Calculated properties

Ca2La4Pd3Pt3 in I4/mmm was studied in r2SCAN, where its D(E) averaged from about 0.4 eV below to about 0.4 eV above EF equals 0.530 states/eV per atom, its largest normal-mode wavenumber at the simulation cell's Brillouin-zone center equals 201.3 cm-1 and its formation energy referenced to the P4/mmm phases of CaLa2Pd3 and CaLa2Pt3 equals -10.86 meV atom⁻¹.
monoclinic Sn2Se3 in #12 was studied in rVV10, where its D(E) averaged from about 0.4 eV below to about 0.4 eV above EF equals 0.493 states/eV per atom.
Within LDA, monoclinic CaZrBi2 in #12 is found to have a D(E) averaged from about 0.4 eV below to about 0.4 eV above EF of 0.362 states/eV per atom.
rock-salt InN in Fm-3m was studied in PBEsol, where its D(E) averaged from about 0.4 eV below to about 0.4 eV above EF equals 0.144 states/eV per atom.
Within HISS, hexagonal ZrTaB4 in #191 (1:1 superlattice) is found to have a D(E) averaged from about 0.4 eV below to about 0.4 eV above EF of 0.191 states/eV per atom.
Within r2SCAN, orthorhombic Li3Cu2 in #69 is found to have a D(E) averaged from about 0.4 eV below to about 0.4 eV above EF of 0.336 states/eV per atom and a largest normal-mode wavenumber at the simulation cell's Brillouin-zone center of 446.1 cm-1.
Ti6ZrMoC4 in R3m was studied in PBEsol, where its D(E) averaged from about 0.4 eV below to about 0.4 eV above EF equals 0.675 states/eV per atom, its GH equals 56.32 GPa, its modulus of elasticity (Hill average) equals 150.2 GPa, its elastic stiffness constant C11 equals 256.9 GPa, its elastic stiffness constant C12 equals 106.8 GPa and its elastic stiffness constant C13 equals 79.93 GPa.
Within BLYP, tetragonal SnMoO4 in #109 (remark: not the ground state) is found to have a D(E) averaged from about 0.4 eV below to about 0.4 eV above EF of 0.277 states/eV per atom, a spin polarization near EF of 29.92 % and a largest atomic spin magnetic moment of 1.488 Bohr magnetons.
Within optB88-vdW, orthorhombic Hf6W3Pd2Au in #65 is found to have a D(E) averaged from about 0.4 eV below to about 0.4 eV above EF of 0.723 states/eV per atom.
triclinic AgCuAlTe3 in #1 (constrained to the AgMnAlTe3 lattice) was studied in PBEsol, where its D(E) averaged from about 0.4 eV below to about 0.4 eV above EF equals 0.496 states/eV per atom and its largest normal-mode wavenumber at the simulation cell's Brillouin-zone center equals 289.3 cm-1.
Within optB86b-vdW, hexagonal Ba2Ga3Si in #191 (under biaxial strain of -3% in the (11-20) plane) is found to have a D(E) averaged from about 0.4 eV below to about 0.4 eV above EF of 0.507 states/eV per atom.
Within rSCAN, tetragonal HfZrTa2V4Ge4 in #107 is found to have a D(E) averaged from about 0.4 eV below to about 0.4 eV above EF of 0.449 states/eV per atom.